Crystal; Method; Remark; Standard deviation over sites beside voids of the effective correlation energy U [eV]
interstitial O2 in amorphous InGaZnO_x (In:Ga:Zn = 5:1:3); HSE06; "a learned potential made the glass; not checked against measurements, and a related check on crystals missed"; 0.31